Simulation summary

Q: What does r2SCAN meta-GGA give for an O atom (bonded to 1 In and 2 Ga; 3.08 Å from the defect) at an O vacancy (charge +2; the missing O was bonded to 1 In and 2 Ga; nearest metals Ga at 2.1 Å, In at 2.3 Å, Ga at 3.1 Å, Ga at 3.5 Å and In at 3.6 Å) in amorphous In-Ga-O with In:Ga = 1:5 (remark: not checked against measurements; a learned potential made the glass; without the cell's charged background, about 0.2 eV higher per unit of positive charge; with the core hole its sign may differ)?
A: The ΔEB(O 1s, initial state) with respect to the pristine-film O average is -0.53 eV and the initial-state ΔBE(O 1s) vs. the same atom without the defect is -0.08 eV.

Q: What does r2SCAN meta-GGA give for an O atom (bonded to 3 Ga and 1 Zn; 3.76 Å from the defect) at an O vacancy (charge +2; the missing O was bonded to 3 Ga; nearest metals Ga at 2.2 Å, Ga at 2.4 Å, Ga at 2.5 Å, Ga at 2.5 Å and Ga at 2.8 Å) in amorphous Ga-Zn-O with Ga:Zn = 5:1 (remark: not checked against measurements; a learned potential made the glass; includes a lasting rearrangement of the glass; without the cell's charged background, about 0.2 eV higher per unit of positive charge; with the core hole its sign may differ)?
A: The ΔEB(O 1s, initial state) with respect to the pristine-film O average is -0.36 eV and the initial-state ΔBE(O 1s) vs. the same atom without the defect is -0.03 eV.

Q: What does r2SCAN meta-GGA give for an O atom (bonded to 3 In and 1 Zn; 3.41 Å from the defect) at interstitial H (charge -1; as a hydroxyl; nearest metals In at 2.6 Å, In at 2.6 Å, In at 2.7 Å, Zn at 2.9 Å and In at 2.9 Å) in amorphous In-Zn-O with In:Zn = 5:1 (remark: not checked against measurements; a learned potential made the glass; it may ionize in a larger cell; metals trap two of the electrons, and in HSE06 such forms are almost never as stable as charge +1; includes a lasting rearrangement of the glass; without the cell's charged background, about 0.2 eV higher per unit of positive charge; with the core hole its sign may differ)?
A: The ΔEB(O 1s, initial state) with respect to the pristine-film O average is -0.32 eV and the initial-state ΔBE(O 1s) vs. the same atom without the defect is -0.15 eV.

Task: estimate the r2SCAN meta-GGA result for an O atom (bonded to 3 Ga; 2.61 Å from the defect) at an O vacancy (charge 0; the missing O was bonded to 2 Ga and 1 Zn; nearest metals Ga at 1.2 Å, Ga at 1.5 Å, Zn at 2.7 Å, Ga at 3.5 Å and Zn at 3.6 Å) in amorphous Ga-Zn-O with Ga:Zn = 2:1 (remark: not checked against measurements; a learned potential made the glass; includes a lasting rearrangement of the glass; with the core hole its sign may differ).
Answer: ΔEB(O 1s, initial state) with respect to the pristine-film O average 0.62 eV and initial-state ΔBE(O 1s) vs. the same atom without the defect -0.02 eV